First-principles data

Co3IrSb4P4 in P1 by r²SCAN → mixing energy relative to IrSbP and CoSbP in the P21/c structure 15.42 meV/atom
Ba2V3O9 in P21, monoclinic, Rh_V center (site 2 of 3), 1/6 substitution by r2SCAN-L → computed energy gap between occupied and unoccupied states 0.605 eV
AgNCO in Cmcm, orthorhombic, Sc_Ag center, dopant: Sc, 8.33% by r2SCAN+rVV10 (remark: doubtful) → unit-cell edge length a 3.410 Å, relative change in volume per atom -1.587 %
Nb2Ni9Cu in P4/mmm, tetragonal by rMS-RPBEl → average DOS within approximately ±0.4 eV of the Fermi level 0.704 states/eV per atom